1. CsPt2Se3 (R-3m): the study of doping limits (r²SCAN, against HSE06's band edges) p-type doping limit above the valence-band top -0.37 eV, n-type doping limit below the conduction-band bottom -0.26 eV
2. Sb2TeSe2 (Pnma): the study of doping limits (r²SCAN+rVV10, against HSE06's band edges) p-type doping limit above the valence-band top -0.03 eV
3. K2ZnO2 (Ibam): the study of doping limits (r²SCAN, against HSE06's band edges) p-type doping limit above the valence-band top 0.09 eV, n-type doping limit below the conduction-band bottom 0.66 eV
4. Y2Te2S (R-3m): the study of doping limits (r²SCAN+rVV10, against HSE06's band edges) p-type doping limit above the valence-band top 0.47 eV, n-type doping limit below the conduction-band bottom -0.76 eV
5. SbAsTeSe2 (P2_1/c): the study of doping limits (r²SCAN+rVV10, against HSE06's band edges) p-type doping limit above the valence-band top -0.03 eV, n-type doping limit below the conduction-band bottom 0.20 eV
6. Ba3Nb6Si4O26 (P31m): the study of doping limits (r²SCAN, against HSE06's band edges) p-type doping limit above the valence-band top 1.80 eV
7. Li3YN2 (P-3m1): the study of doping limits (r²SCAN, against HSE06's band edges) p-type doping limit above the valence-band top 0.25 eV, n-type doping limit below the conduction-band bottom 1.73 eV, higher doping limit 1.73 eV
8. Al2SiS2 (P-3m1): the study of doping limits (r²SCAN+rVV10, against HSE06's band edges) p-type doping limit above the valence-band top -0.88 eV
9. LiSiSe2 (P-1): the study of doping limits (r²SCAN, against HSE06's band edges) p-type doping limit above the valence-band top 0.65 eV, n-type doping limit below the conduction-band bottom 0.98 eV, lower doping limit 0.65 eV
10. Cs2LiGe3As (R3m): the study of doping limits (r²SCAN, against HSE06's band edges) p-type doping limit above the valence-band top 0.40 eV, n-type doping limit below the conduction-band bottom 0.46 eV, lower doping limit 0.40 eV
11. NaAgF4 (I4/mcm): the study of doping limits (r²SCAN+rVV10, against HSE06's band edges) p-type doping limit above the valence-band top -0.37 eV
12. PbMg39O40 (C2/m): the study of doping limits (r²SCAN, against HSE06's band edges) p-type doping limit above the valence-band top -0.81 eV, n-type doping limit below the conduction-band bottom 4.27 eV
13. Mg4Cd3Se2S5 (I-4m2): the study of doping limits (r²SCAN, against HSE06's band edges) p-type doping limit above the valence-band top -0.15 eV, n-type doping limit below the conduction-band bottom -0.31 eV, higher doping limit -0.15 eV
14. silicon mononitride (Pbca): the study of doping limits (r²SCAN, against HSE06's band edges) p-type doping limit above the valence-band top -1.55 eV, n-type doping limit below the conduction-band bottom -0.29 eV
15. tellurium(VI) oxide (Pnma): the study of doping limits (r²SCAN+rVV10, against HSE06's band edges) p-type doping limit above the valence-band top 1.17 eV, n-type doping limit below the conduction-band bottom -2.04 eV
16. OsTeS (Pbca): the study of doping limits (r²SCAN+rVV10, against HSE06's band edges) p-type doping limit above the valence-band top -1.45 eV, n-type doping limit below the conduction-band bottom -0.32 eV
17. KCuZrS3 (Cmcm): the study of doping limits (r²SCAN, against HSE06's band edges) p-type doping limit above the valence-band top -0.54 eV, n-type doping limit below the conduction-band bottom -0.15 eV
18. beta-tin(II) tetraborate: the study of doping limits (r²SCAN, against HSE06's band edges) p-type doping limit above the valence-band top 0.71 eV, n-type doping limit below the conduction-band bottom 2.34 eV
19. PbTi(BO3)2 (R-3): the study of doping limits (r²SCAN, against HSE06's band edges) p-type doping limit above the valence-band top 0.96 eV
20. Mg2PtO4 (Cm): the study of doping limits (r²SCAN, against HSE06's band edges) p-type doping limit above the valence-band top 0.42 eV, n-type doping limit below the conduction-band bottom 1.51 eV, lower doping limit 0.42 eV
21. Au2InGaO4 (P-3m1): the study of doping limits (r²SCAN, against HSE06's band edges) p-type doping limit above the valence-band top -2.19 eV, n-type doping limit below the conduction-band bottom 0.01 eV
22. Ag2CuPS4 (I-42m): the study of doping limits (r²SCAN, against HSE06's band edges) p-type doping limit above the valence-band top -0.69 eV, n-type doping limit below the conduction-band bottom 0.63 eV
23. Ga4Al2SbAs5 (P3m1): the study of doping limits (r²SCAN+rVV10, against HSE06's band edges) p-type doping limit above the valence-band top -1.21 eV, n-type doping limit below the conduction-band bottom -0.32 eV
24. KIrO2 (P6_3/mmc): the study of doping limits (r²SCAN, against HSE06's band edges) p-type doping limit above the valence-band top -2.80 eV, n-type doping limit below the conduction-band bottom 2.54 eV
25. 3C-germanium carbide: the study of doping limits (r²SCAN, against HSE06's band edges) p-type doping limit above the valence-band top -0.38 eV, n-type doping limit below the conduction-band bottom -1.06 eV, higher doping limit -0.38 eV
26. Li3CuGa4S8 (P-4): the study of doping limits (r²SCAN, against HSE06's band edges) p-type doping limit above the valence-band top 0.30 eV, n-type doping limit below the conduction-band bottom 1.11 eV
27. ZnAl2SnP4 (I-4): the study of doping limits (r²SCAN, against HSE06's band edges) p-type doping limit above the valence-band top 0.57 eV, n-type doping limit below the conduction-band bottom 0.46 eV, lower doping limit 0.46 eV
28. In3Ga4Al5As12 (I-4): the study of doping limits (r²SCAN, against HSE06's band edges) p-type doping limit above the valence-band top -0.40 eV, n-type doping limit below the conduction-band bottom -0.34 eV
29. Al7Sb2Te8 (C2): the study of doping limits (r²SCAN+rVV10, against HSE06's band edges) p-type doping limit above the valence-band top 1.02 eV, n-type doping limit below the conduction-band bottom 0.74 eV, lower doping limit 0.74 eV
30. LiCu2PS4 (I-42m): the study of doping limits (r²SCAN, against HSE06's band edges) p-type doping limit above the valence-band top -0.76 eV, n-type doping limit below the conduction-band bottom 1.37 eV
31. silver(III) fluoride (P2_1/c): the study of doping limits (r²SCAN, against HSE06's band edges) p-type doping limit above the valence-band top -0.05 eV
32. CaMg7Si8As16 (P1): the study of doping limits (r²SCAN, against HSE06's band edges) p-type doping limit above the valence-band top 0.40 eV, n-type doping limit below the conduction-band bottom 0.72 eV, lower doping limit 0.40 eV